Computed values

HSE06 on r²SCAN geometries run on amorphous oxide with a metal composition of In:Ga:Zn = 3:1:2, In atom (bonded to 6 O; 2.93 Å from the defect) at interstitial H (charge +1; as a hydroxyl; nearest metals Ga at 2.3 Å, In at 2.7 Å, In at 2.7 Å, In at 2.9 Å and In at 2.9 Å) (remark: such values missed their lab check, which had only other elements; a learned potential made the glass; includes a lasting rearrangement of the glass) finished: ¹¹⁵In NQCC (C_Q) = -212 MHz
r²SCAN run on amorphous In-Zn oxide (In:Zn = 1:5), In atom (bonded to 5 O at 2.09 to 2.41 Å), defect-free, quenched sample 6 (remark: such values missed their lab check, which had only other elements; a learned potential made the glass) finished: ¹¹⁵In NQCC (C_Q) = 185 MHz, asymmetry η_Q of the quadrupole coupling tensor = 0.64
r²SCAN run on amorphous In-Ga-Zn oxide (In:Ga:Zn = 10:1:1), In atom (bonded to 4 O; to 5 O without the defect; 2.14 Å from the defect) at an O vacancy (charge +2; the missing O was bonded to 4 In; nearest metals In at 2.1 Å, In at 2.4 Å, In at 2.4 Å, In at 2.7 Å and In at 3.6 Å) (remark: such values missed their lab check, which had only other elements; a learned potential made the glass) finished: ¹¹⁵In NQCC (C_Q) = 359 MHz, asymmetry η_Q of the quadrupole coupling tensor = 0.64
r²SCAN run on non-crystalline In-Zn oxide of metal composition In:Zn = 5:1, In atom (bonded to 5 O at 2.06 to 2.21 Å) (the lower in coupling of 2 such), melt-quench model no. 5, without defects (remark: such values missed their lab check, which had only other elements; a learned potential made the glass) finished: ¹¹⁵In NQCC (C_Q) = 209 MHz, asymmetry η_Q of the quadrupole coupling tensor = 0.10